First-principles data

[SevenNet-0 (machine-learned potential)] intermetallic Ag₂Sn in Cmcm, #63 (remark: doubtful: it relaxed to a cell whose proportions differ from the given one's by over 8%): volume = 20.5 Å³/atom
[PBEsol+U] Gd₃AlC (gadolinium aluminum carbide) in Pm-3m, #221, -2.4% biaxial strain parallel to (001): density of states within about 0.2 eV of the Fermi level = 0.576 states/eV per atom, spin polarisation near the Fermi level = -21.86 %, largest spin moment on one atom = 6.918 μB, energy relative to the unstrained cell = 16.24 meV/atom, mean in-plane stress, positive in tension = -4.699 GPa
[DFT (PBEsol)] Fr2RbBiH3F3 in Fmm2: mean electron mass = 0.98 m_e
[rev-vdW-DF2] BN in P-6m2, #187: lowest optical phonon at the zone centre (negative if imaginary) = 51.15 cm⁻¹
[DFT (PBEsol)] In3Al2AsSb4 in R3m, +2% biaxial strain in the (10-10) plane, other dimensions held (remark: without LO-TO splitting): top optical phonon = 329 cm-1
[DFT (PBEsol)] RuW₂C₂N in Amm2, #38: density of states within about 0.2 eV of the Fermi level = 0.297 states/eV per atom, Drude plasma energy (mean over directions) = 3.381 eV, resistivity times mean free path, ρλ (mean over directions) = 18.37 10⁻¹⁶ Ω m²
[optB86b-vdW] Sc₄AsS₄ in I4/m, #87: volume = 19.8 Å³/atom
[TPSS] RbH₂PO₃S in Cm, #8: mean electron mass = 0.45 m_e
[r2SCAN meta-GGA] AuPbCl3 in Pm: density = 5.225 g/cm³, mean distance to the nearest neighbour = 2.418 Å, lattice constant a = 5.471 Å, lattice constant b = 4.465 Å, lattice constant c = 6.997 Å, β of the conventional cell = 108.3 °
[r2SCAN meta-GGA] intermetallic Au₄MnCu in P2/m, #10: density of states within about 0.4 eV of the Fermi level = 0.319 states/eV per atom, spin polarisation near the Fermi level = -14.94 %, highest zone-centre vibration of the computed cell = 215.2 cm⁻¹, largest spin moment on one atom = 4.303 μB
[rigid-ion Morse (force field)] TiSiO₄ in F-43m, #216 (remark: without LO-TO splitting): top optical phonon = 1057 cm-1
[HSE06 hybrid DFT] intermetallic Pt₂AlGa in P4/mmm, #123: density of states within about 0.4 eV of the Fermi level = 0.290 states/eV per atom, highest zone-centre vibration of the computed cell = 248.6 cm⁻¹